Simulation summary

DFT (PBEsol) run on Co diffusion along the coincidence interface of Cu(111) with C-terminated 3C-SiC(-1-1-1), coincidence-site match of 13:9 surface cells, θ = 13.9°, SiC strain -1.4%, -1.4% (remark: the same calculation in r2SCAN missed its lab check; an idealized interface) finished: segregation energy, E_seg, with respect to the most stable bulk site in Cu (negative for attraction) = -0.14 eV